Computed values

| Formula | Space group | System | Functional | Result |
|---|---|---|---|---|
| cadmium metaarsenate (CdAs$_{2}$O$_{6}$) | P$\bar{3}$1m | (11$\bar{2}$0) face, 4.9 Å slab | PBEsol | mean nearest-neighbor separation 1.806 Å; extent of the slab's atomic coordinates along the surface normal 4.283 Å; shortest nearest-neighbor distance 1.691 Å |
| Sc3BiO6 | R3 | neutral Sc vacancy (site 1 of 3), 40-atom cell | PBEsol | average outward displacement of the defect's nearest neighbors 0.216 Å; displacement d$_{max}$ of the most displaced host atom 0.392 Å |